Sc2GeSiO7 (C2/m), C2/m order with 100% unlike pairs by r2SCAN meta-GGA (remark: doubtful: it includes the strain energy of another functional's geometry) -> energy per atom referenced to the Cm atomic arrangement 0.744 meV/atom